Simulation summary

magnesium molybdenum selenide (Mg2MoSe3) (space group No. 2); r2SCAN+rVV10; formation enthalpy: -1.11 eV atom⁻¹
Ba3ScRhBi4 intermetallic (space group No. 24); DFT-r2SCAN; formation enthalpy: -0.69 eV atom⁻¹
Ca3NbO5 (space group C2/m); DFT-HSE06; formation enthalpy: -2.92 eV atom⁻¹
manganese aluminum carbide (Mn4AlC3) (space group No. 194); DFT-r2SCAN; formation enthalpy: -0.04 eV atom⁻¹
Mo2PN4 (space group R-3m); r2SCAN+rVV10; formation enthalpy: -0.64 eV atom⁻¹
GeSb4Se4 (space group No. 164); r2SCAN+D4; formation enthalpy: -0.17 eV atom⁻¹
manganese titanium silicide (Mn2TiSi) (space group No. 123); OFR2; formation enthalpy: -0.49 eV atom⁻¹
copper palladium oxide (Cu2PdO3) (space group No. 66); r2SCAN+U+rVV10; formation enthalpy: -0.78 eV atom⁻¹
KCoO2 (space group I-42d); DFT-HSE06; formation enthalpy: -1.44 eV atom⁻¹
copper iridium oxide (Cu2IrO4) (space group No. 2); DFT-r2SCAN; formation enthalpy: -0.80 eV atom⁻¹
zinc iron sulfide (ZnFe2S4) (space group No. 40); DFT-HSE06; formation enthalpy: -0.64 eV atom⁻¹
R-Nb2O5; DFT-r2SCAN; formation enthalpy: -2.88 eV atom⁻¹; vs experiment: Nb2O5 (high-temperature form, P2/m): formation enthalpy -454 kcal/mol, or -2.812 eV/atom (298 K)
CoCu4F21Li3Na3 (space group No. 1); r2SCAN+U; formation enthalpy: -2.23 eV atom⁻¹
TiFe2Ir3 (space group P-3m1); DFT-r2SCAN; formation enthalpy: -0.42 eV atom⁻¹
As4Be3Mn2N4Ni8Si3Th4 (space group No. 139); DFT-r2SCAN; formation enthalpy: -0.94 eV atom⁻¹
AgV2O5 (space group Pnma); r2SCAN+U; formation enthalpy: -2.01 eV atom⁻¹